Simulation summary

compound  symmetry  system  theory  result  experimental value
SrTa₂As₂O₁₁  Cm  -  HSE  theoretical E_g^dir 4.737 eV  -
Zn₂Ge₃O₈  C2/m  -  HSE  theoretical E_g^dir 4.255 eV  -
Mg₂Cd₈S₆TeSe₃  Pm  at 4 GPa  HSEsol  theoretical E_g^dir 1.714 eV  -
TeOI₂  Pmmn  -  evGW0@r²SCAN  theoretical E_g^dir 2.395 eV  -
tetrafluorobenzene  P2₁/c  at 8 GPa  DD-RSH-CAM  theoretical E_g^dir 7.085 eV  -
Pb₂SnSSe₂  Imm2  -  PBE0  theoretical E_g^dir 0.760 eV  -
Ga₄Al₃As₇  R3  -  HSE  theoretical E_g^dir 2.002 eV  -
Cs₂HgSnS₄  C2  -  M08-HX  theoretical E_g^dir 5.086 eV  -
Ta₂PdS₆  C2/m  +1.5% biaxial strain in the (001) plane  HSE06+D3(BJ)  theoretical E_g^dir 0.877 eV  -
Ag2CdGeS3Te  Cm  -  r²SCAN0  theoretical E_g^dir 2.065 eV  -
C₆H₆AlIO₂  P-1  -  RS-DDH  theoretical E_g^dir 5.551 eV  -
MgZn₆Te₇  R3m  -  r²SCAN  theoretical E_g^dir 1.816 eV  -
chalcopyrite silver gallium sulfide  I-42d  -  GGA-PBEsol  theoretical E_g^dir 0.954 eV  band gap 2.6 eV (chalcopyrite, direct, approximate)
GeIBr₂  C2/m  at 3 GPa  HSE06+D3  theoretical E_g^dir 3.206 eV; direction-averaged hole mass m_h (harmonic mean) 1.599 m0  -
CSe2  P42/mnm  at 2 GPa  rSCAN  theoretical E_g^dir 2.052 eV  -
WMo₃Se₃Te₅  P3m1  -  LDA  theoretical E_g^dir 0.853 eV  -